Simulation summary

| Crystal | Space group | Functional | Remark | Result |
|---|---|---|---|---|
| Na2Ta3Ru8In2Sn5 | P4/mmm | r2SCAN+rVV10 | - | mean surface energy of the equilibrium morphology 1.05 J/m2; Wulff area fraction of the main facet family 59 %; flatness of the crystal's equilibrium form 2.97; particle elongation (Gibbs–Wulff construction) 1; particle sphericity from the Wulff construction 0.75; energy of formation of a 5 nm nanocrystal -0.148 eV per atom |
| Hf2SnV5S12 | P-1 | r2SCAN | - | mean surface energy of the equilibrium morphology 0.29 J/m2; Wulff area fraction of the main facet family 69 %; flatness of the crystal's equilibrium form 4.01; particle elongation (Gibbs–Wulff construction) 1.04; particle sphericity from the Wulff construction 0.65; energy of formation of a 5 nm nanocrystal -1.247 eV per atom |
| K2Ca9Ni6Ru18P24 | Cmm2 | r2SCAN | - | mean surface energy of the equilibrium morphology 0.61 J/m2; Wulff area fraction of the main facet family 72 %; flatness of the crystal's equilibrium form 5.31; particle elongation (Gibbs–Wulff construction) 1; particle sphericity from the Wulff construction 0.61; energy of formation of a 5 nm nanocrystal -0.782 eV per atom |
| TaW | Pm-3m | r2SCAN | - | mean surface energy of the equilibrium morphology 3.21 J/m2; flatness of the crystal's equilibrium form 1; particle elongation (Gibbs–Wulff construction) 1; particle sphericity from the Wulff construction 0.95; energy of formation of a 5 nm nanocrystal 0.324 eV per atom |
| Ta3Re | Fm-3m | PBEsol | - | mean surface energy of the equilibrium morphology 3.07 J/m2; flatness of the crystal's equilibrium form 1; particle elongation (Gibbs–Wulff construction) 1; particle sphericity from the Wulff construction 0.95; energy of formation of a 5 nm nanocrystal 0.183 eV per atom |
| Cs2ZnTe2 | P42/mcm | r2SCAN+rVV10 | - | mean surface energy of the equilibrium morphology 0.16 J/m2; flatness of the crystal's equilibrium form 1; particle elongation (Gibbs–Wulff construction) 2.29; energy of formation of a 5 nm nanocrystal -0.985 eV per atom |
| TiPd6Ge | Fm-3m | r2SCAN | - | mean surface energy of the equilibrium morphology 1.61 J/m2; Wulff area fraction of the main facet family 42 %; flatness of the crystal's equilibrium form 1; particle elongation (Gibbs–Wulff construction) 1; particle sphericity from the Wulff construction 0.96; energy of formation of a 5 nm nanocrystal -0.281 eV per atom |
| Sc2In2C | P-3m1 | r2SCAN+rVV10 | - | mean surface energy of the equilibrium morphology 1.16 J/m2; Wulff area fraction of the main facet family 45 %; flatness of the crystal's equilibrium form 1; particle elongation (Gibbs–Wulff construction) 1.01; particle sphericity from the Wulff construction 0.89; energy of formation of a 5 nm nanocrystal -0.411 eV per atom |
| Co15Ni2Pb | Cmcm | r2SCAN | - | mean surface energy of the equilibrium morphology 0.43 J/m2; Wulff area fraction of the main facet family 87 %; particle elongation (Gibbs–Wulff construction) 1 |
| La3Ga4ClF | R3m | r2SCAN+rVV10 | - | mean surface energy of the equilibrium morphology 0.70 J/m2; Wulff area fraction of the main facet family 52 %; flatness of the crystal's equilibrium form 2.76; particle elongation (Gibbs–Wulff construction) 1; particle sphericity from the Wulff construction 0.79; energy of formation of a 5 nm nanocrystal -1.465 eV per atom |
| CsCl-type TiRu | - | r2SCAN | - | mean surface energy of the equilibrium morphology 2.92 J/m2; Wulff area fraction of the main facet family 46 %; flatness of the crystal's equilibrium form 1; particle elongation (Gibbs–Wulff construction) 1; particle sphericity from the Wulff construction 0.97; energy of formation of a 5 nm nanocrystal -0.515 eV per atom |
| CsAuUSe3 | Cmcm | r2SCAN+rVV10 | - | mean surface energy of the equilibrium morphology 0.46 J/m2; Wulff area fraction of the main facet family 40 %; flatness of the crystal's equilibrium form 1.46; particle elongation (Gibbs–Wulff construction) 1.2; particle sphericity from the Wulff construction 0.88; energy of formation of a 5 nm nanocrystal -1.147 eV per atom |
| ScInSnS3 | P21/m | r2SCAN+rVV10 | - | mean surface energy of the equilibrium morphology 0.32 J/m2; Wulff area fraction of the main facet family 30 %; flatness of the crystal's equilibrium form 1.38; particle elongation (Gibbs–Wulff construction) 2.08; particle sphericity from the Wulff construction 0.83; energy of formation of a 5 nm nanocrystal -1.116 eV per atom |
| double perovskite LiBa2ReO6 | - | r2SCAN | - | mean surface energy of the equilibrium morphology 0.67 J/m2; Wulff area fraction of the main facet family 56 %; flatness of the crystal's equilibrium form 1; particle elongation (Gibbs–Wulff construction) 1; particle sphericity from the Wulff construction 0.91; energy of formation of a 5 nm nanocrystal -2.518 eV per atom |
| Al2SnS4 | Pnna | r2SCAN+rVV10 | - | mean surface energy of the equilibrium morphology 0.35 J/m2; Wulff area fraction of the main facet family 47 %; flatness of the crystal's equilibrium form 1.19; particle elongation (Gibbs–Wulff construction) 1.89; particle sphericity from the Wulff construction 0.84; energy of formation of a 5 nm nanocrystal -0.946 eV per atom |
| CsAlTe2 | I4/mcm | r2SCAN+rVV10 | - | mean surface energy of the equilibrium morphology 0.29 J/m2; Wulff area fraction of the main facet family 34 %; flatness of the crystal's equilibrium form 1; particle elongation (Gibbs–Wulff construction) 1.5; particle sphericity from the Wulff construction 0.93; energy of formation of a 5 nm nanocrystal -0.895 eV per atom |
| Al2TaV3O13 | C2/m | r2SCAN | - | mean surface energy of the equilibrium morphology 0.32 J/m2; Wulff area fraction of the main facet family 63 %; flatness of the crystal's equilibrium form 2.89; particle elongation (Gibbs–Wulff construction) 1.3; particle sphericity from the Wulff construction 0.69; energy of formation of a 5 nm nanocrystal -2.749 eV per atom |
| BaFe2Co | Cmcm | r2SCAN | - | mean surface energy of the equilibrium morphology 0.62 J/m2; flatness of the crystal's equilibrium form 1.05; particle elongation (Gibbs–Wulff construction) 1.62; particle sphericity from the Wulff construction 0.90; energy of formation of a 5 nm nanocrystal 0.566 eV per atom |
| KCa2Zn2C6Cl | P3m1 | r2SCAN+rVV10 | - | mean surface energy of the equilibrium morphology 0.82 J/m2; Wulff area fraction of the main facet family 50 %; flatness of the crystal's equilibrium form 3.55; particle elongation (Gibbs–Wulff construction) 1; particle sphericity from the Wulff construction 0.73; energy of formation of a 5 nm nanocrystal -0.338 eV per atom |
| Gd2Hf2O7 | Fd-3m | r2SCAN | with most of the surface rearranged | mean surface energy of the equilibrium morphology 1.33 J/m2; flatness of the crystal's equilibrium form 1; particle elongation (Gibbs–Wulff construction) 1; particle sphericity from the Wulff construction 0.93; energy of formation of a 5 nm nanocrystal -3.656 eV per atom |
| β-K2SO4 | - | PBEsol | - | mean surface energy of the equilibrium morphology 0.29 J/m2; Wulff area fraction of the main facet family 24 %; flatness of the crystal's equilibrium form 1.12; particle elongation (Gibbs–Wulff construction) 1.01; particle sphericity from the Wulff construction 0.94; energy of formation of a 5 nm nanocrystal -1.927 eV per atom |
| cubic SnO2 | Pa-3 | r2SCAN | - | mean surface energy of the equilibrium morphology 1.37 J/m2; Wulff area fraction of the main facet family 63 %; flatness of the crystal's equilibrium form 1; particle elongation (Gibbs–Wulff construction) 1; particle sphericity from the Wulff construction 0.94; energy of formation of a 5 nm nanocrystal -1.644 eV per atom |
| Ba3O(TeO3)2 | P2/c | r2SCAN | - | mean surface energy of the equilibrium morphology 0.25 J/m2; Wulff area fraction of the main facet family 52 %; flatness of the crystal's equilibrium form 2.14; particle elongation (Gibbs–Wulff construction) 1.14; particle sphericity from the Wulff construction 0.77; energy of formation of a 5 nm nanocrystal -2.134 eV per atom |
| γ-Ni2SiO4 | - | r2SCAN+U | - | mean surface energy of the equilibrium morphology 1.78 J/m2; Wulff area fraction of the main facet family 42 %; flatness of the crystal's equilibrium form 1; particle elongation (Gibbs–Wulff construction) 1; particle sphericity from the Wulff construction 0.94; energy of formation of a 5 nm nanocrystal -1.916 eV per atom |